Calculated properties

InAl5P4Bi2 (space group P3m1)
functional: LDA
density of states N(E) averaged over approximately E_F ± 0.4 eV: 0.177 states/eV per atom

trigonal Mo3TiS4Te4 (space group P3m1), uniaxially strained by -0.5% along [11-20]
functional: LDA
density of states N(E) averaged over approximately E_F ± 0.4 eV: 0.321 states/eV per atom

tetragonal Bi2V2Nb3Ti (space group I4mm)
functional: HSE06
density of states N(E) averaged over approximately E_F ± 0.4 eV: 0.495 states/eV per atom
frequency of the highest optical mode at Γ in the computed cell: 267.4 cm^-1
Ti2VBi–Nb2VBi mixing energy (P4/mmm endmembers as reference): -8.906 meV atom⁻¹

ScHf3Ti2 (space group Amm2)
functional: PBEsol
density of states N(E) averaged over approximately E_F ± 0.4 eV: 1.014 states/eV per atom
G_VRH: 55.26 GPa
Young's modulus E in the Hill approximation: 140.5 GPa
frequency of the highest optical mode at Γ in the computed cell: 237.5 cm^-1
ScTi5–ScHf5 mixing energy (P-62m endmembers as reference): 28.88 meV atom⁻¹
Poisson's ratio from the Hill-averaged bulk and shear moduli: 0.271